[r²SCAN] H6Ra2Rh(111) surface [Fm-3m]: surface energy γ = 0.41 J/m²
[r²SCAN] Al2InO6Sc(10-14) surface [R3] (remark: may be polar): surface energy γ = 1.79 J/m²
[r²SCAN] Ag2O4V(11-20) surface [R-3m] (remark: perhaps lowered by a distortion): surface energy γ = 0.51 J/m²
[r²SCAN] Zn8Be8Ge15RuN32 [P-4], (112) surface (remark: may be polar): surface energy γ = 2.50 J/m²
[r²SCAN] Ba3HgNb2O9 [P-3m1], (01-11) surface (remark: perhaps lowered by a distortion): surface energy γ = 0.80 J/m²
[r²SCAN] HoScRe3Os [P63mc], (10-11) surface: surface energy γ = 2.59 J/m²
[r²SCAN] Cs8Ta5V3N16 [P-43m], (111) surface (remark: may be polar): surface energy γ = 1.22 J/m²
[r²SCAN] N3NdW(110) surface [Pca21] (remark: perhaps lowered by a distortion): surface energy γ = 1.40 J/m²
[r²SCAN] Al3La2Si3(01-12) surface [P3m1]: surface energy γ = 0.89 J/m²
[r²SCAN] AlNaSe2(110) surface [I-42d]: surface energy γ = 0.48 J/m²
[r²SCAN] MgO4Sb2(110) surface [P42/mbc]: surface energy γ = 0.35 J/m²
[r²SCAN] Al4Au8Ca(101) surface [I4/mmm]: surface energy γ = 0.93 J/m²